## Ag3Ni6NbTi5 in Cmmm, intermediate pair
DFT (PBEsol) results
shortest Nb–Nb distance: 3.570 angstrom